- ordered Hf0.5Ti1.5GeC3 (#156), on the lattice of HfTi3Si2C6: B1WC calculated energy band gap 1.65 eV
- Pb4ZnS5 (#166): r²SCAN calculated energy band gap 0.46 eV